Computed values

According to HSE06-D3(BJ) on r2SCAN+rVV10 geometries, a bilayer of MoSiGeN4 (N-Ge-N-Mo-N-Si-N from the bottom) on MoSi2N4 in AbBcBbA CaAbAaC stacking (sites lettered from the bottom, anions in capitals, strained to a common lattice) (remark: not checked against measurements; sensitive to the layer spacing, which this method didn't relax) has an energy relative to AbBcBbA BcCaCcB stacking of 8.44 meV per unit cell.